First-principles data

amorphous InGaZnO4, In atom (bonded to 6 O at 2.16 to 2.23 Å), defect-free, quenched sample 2 by r²SCAN with semicore states (remark: such values missed their lab check, which had only other elements; a learned potential made the glass; the sign means little, as η is near 1) -> quadrupole coupling C_Q of ¹¹⁵In -85 MHz
amorphous In2O3 (a-In2O3), In atom (bonded to 5 O; 3.03 Å from the defect) at an O vacancy (charge 0; the missing O was bonded to 4 In; nearest metals In at 1.8 Å, In at 2.2 Å, In at 2.9 Å, In at 3.0 Å and In at 3.1 Å) by LAK on r²SCAN geometries (remark: such values missed their lab check, which had only other elements; a learned potential made the glass; it may ionize in a larger cell; includes a lasting rearrangement of the glass; the sign means little, as η is near 1) -> quadrupole coupling C_Q of ¹¹⁵In -335 MHz